crystal & case & method & remark & reaction energy per molecule (from the uncoated surface and the gas, negative if favourable) [eV] \\
\hline
bare rutile TiO2(110) & ordered monolayer of the phosphonic acid C12H24F3O3P (R-PO(OH)2 → RPO3H* + H*, R = 12,12,12-trifluorododecyl, H* on a surface anion), 3.92 molecules per nm², 3 per cell & optB88-vdW on rev-vdW-DF2 geometries & not checked against measurements; sensitive to the slab's thickness; not every molecule is bonded to the surface; protons moved, so the layer isn't quite the equation's product & -3.64 \\
unpassivated (110) face of rutile-structured SnO$_2$ & ordered monolayer of the carboxylic acid C3H6O2 (R-COOH → RCOO* + H*, R = ethyl, H* on a surface anion), 2.33 molecules per nm², 1 per cell & r²SCAN+rVV10 on rev-vdW-DF2 geometries & not checked against measurements; sensitive to the slab's thickness & -3.03 \\
(001) face of bare monoclinic ZrO$_2$ & ordered monolayer of the phosphonic acid C6H7O3P (R-PO(OH)2 → RPO3H* + H*, R = phenyl, H* on a surface anion), 3.73 molecules per nm², 1 per cell & r²SCAN+rVV10 on rev-vdW-DF2 geometries & not checked against measurements; the surface may rebuild to a lower form; includes a rearrangement of the surface & -3.87 \\